First-principles data

## initially bare α-MoO3(010), after replacing 0.8 O per nm² by 2 Cl each, 1.29 nm² cell
HSE06//r2SCAN+rVV10 results
remark: a rebuilt layer, which a real surface needn't reach; the slab may be too thin
highest occupied level of the slab's upper half (relative to vacuum): -9.36 eV
lowest unoccupied level of the slab's upper half (relative to vacuum): -5.99 eV

## fluorinated (111) surface of bixbyite Y$_{2}$O$_{3}$ with 3.1 bridging F atoms per nm², following adsorption of 3.1 HF per nm², 1.94 nm² surface cell
HSE06//r2SCAN+rVV10 results
remark: a rebuilt layer, which a real surface needn't reach
highest occupied level of the slab's upper half (relative to vacuum): -5.91 eV
lowest unoccupied level of the slab's upper half (relative to vacuum): -1.00 eV

## Ge(111), with one Cl on each top Ge atom, after adsorbing 4.8 Cl per nm², 1.25 nm² cell
r2SCAN+rVV10 results
remark: a rebuilt layer, which a real surface needn't reach; this method missed its lab check on level shifts
highest occupied level of the slab's upper half (relative to vacuum): -6.39 eV
lowest unoccupied level of the slab's upper half (relative to vacuum): -5.60 eV

## HBr-dosed m-HfO$_{2}$($\bar{1}$11), initially clean, at an uptake of 5.3 HBr nm⁻², 1.31 nm² surface cell
HSE06//r2SCAN+rVV10 results
remark: a rebuilt layer, which a real surface needn't reach
highest occupied level of the slab's upper half (relative to vacuum): -7.67 eV
lowest unoccupied level of the slab's upper half (relative to vacuum): -3.02 eV